Calculated properties

Crystal & Symmetry & Case & Method & Remark & Result \\
\hline
rhombohedral ordered Mg$_{0.5}$Cd$_{0.5}$S$_{0.75}$Se$_{0.25}$ & R-3m & - & revPBE0 & - & computed band gap 2.03 eV \\
CsKH2Br4 & I422 & - & r2SCAN & - & mean electron mass 0.38 electron masses \\
tetragonal Mn$_{3}$Fe$_{3}$Co$_{2}$Ni$_{2}$ & P4mm & - & SOGGA & doubtful & net moment 0.85 μB per atom \\
trigonal CsNa$_{2}$Cl$_{3}$ & P-3m1 & - & r2SCAN & - & energy of formation -2.09 eV per atom \\
Sn3Se2Te & P-3m1 & - & optB88-vdW & - & shear modulus (Hill average) 27.90 GPa; Young's modulus (Hill average) 69.61 GPa; Poisson's ratio (Hill average) 0.247; longitudinal speed of sound in a polycrystal 3.771 km/s; transverse speed of sound in a polycrystal 2.184 km/s; elastic Debye temperature 231.3 K \\
orthorhombic Ag$_{2}$O$_{3}$ & Fdd2 & +2.25% shear strain between [010] and [001] & PBEsol & - & computed band gap 0.40 eV \\
monoclinic FeGaI$_{6}$ & Cm & at 1 GPa & r²SCAN+D3(BJ) & - & volume 39.2 Å³ per atom \\
cotunnite-type CaH$_{2}$ & Pnma & - & PBEsol & - & shear modulus (Hill average) 35.02 GPa; Young's modulus (Hill average) 85.23 GPa; Poisson's ratio (Hill average) 0.217; longitudinal speed of sound in a polycrystal 6.892 km/s; transverse speed of sound in a polycrystal 4.143 km/s \\
tetragonal ordered ZnS$_{0.25}$Se$_{0.5}$Te$_{0.25}$ & I-42m & - & r2SCAN & - & mean electron mass 0.14 electron masses \\
monoclinic Ni$_{2}$GaSnAl & P2/m & - & mBEEF & - & density of states within about 0.4 eV of the Fermi level 0.244 states/eV per atom \\
CuGa2S4 & P-3m1 & - & r²SCAN+rVV10 & - & density of states within about 0.2 eV of the Fermi level 0.371 states/eV per atom \\
monoclinic Cd$_{3}$Hg$_{2}$ZnTe$_{6}$ & Cm & +3% biaxial strain in the (001) plane, other dimensions held & r²SCAN-L & - & computed band gap 0.27 eV \\